Computed values

compound; space group; case; method; result
tetragonal gallium aluminum phosphide (GaAlP₂); No. 115; +0.5% (001) biaxial strain; r2SCAN; average volume per atom 20.5 Å^3/atom
orthorhombic Cu₂SiS₃; No. 36; -2% (001) biaxial strain; SevenNet-l3i5 (machine-learned potential); lowest optical phonon frequency at Γ (imaginary shown as negative) 70.39 cm-1